Computed values

DFT-PBE gives CaGa2Al2 (C2/m, monoclinic) (remark: doubtful) a N(E) within ~0.2 eV of EF of 0.241 states/eV per atom.
PBE+U gives NaMnTiO4 (Pnma, orthorhombic) a magnetic moment of 0.0 μB per atom.